Simulation summary

When a Ga atom (with a share of the trapped electrons; neighbours O at 1.87, 1.90 and 1.93 Å; nearest metal Zn at 2.62 Å; 1.82 Å from the defect) at an O vacancy (charge 0; the missing O was bonded to 1 Ga and 3 Zn; nearest metals Zn at 1.7 Å, Zn at 1.8 Å, Ga at 1.8 Å, Zn at 2.6 Å and In at 3.4 Å) in non-crystalline InGaZnO₄ is calculated with LAK ΔSCF on r²SCAN geometries (remark: not checked against measurements; a learned potential made the glass), the core-level Ga 2p binding-energy shift (relative to its element's mean in the defect-free film) is -0.24 eV. When a Ga atom (with a share of the trapped electrons; neighbours O at 1.81, 1.91 and 1.96 Å; nearest metal Ga at 2.48 Å; 1.55 Å from the defect) at an O vacancy (charge 0; the missing O was bonded to 4 Ga; nearest metals Ga at 1.5 Å, Ga at 1.8 Å, Ga at 2.3 Å, Ga at 2.3 Å and Ga at 3.4 Å) in amorphous Ga2O3 is calculated with r²SCAN ΔSCF (remark: not checked against measurements; a learned potential made the glass), the core-level Ga 2p binding-energy shift (relative to its element's mean in the defect-free film) is -0.84 eV.